Simulation summary

At the ωB97X-D3(BJ) level, gaseous MeCp (name: methylcyclopentadienyl radical) shows a min. Hirshfeld spin on one CH group of -0.03 and a maximum Hirshfeld spin population on a single CH group of 0.33. At the ωB97X-D3(BJ) level, gaseous OPh (name: phenoxyl radical) shows a min. Hirshfeld spin on one CH group of -0.06 and a maximum Hirshfeld spin population on a single CH group of 0.29.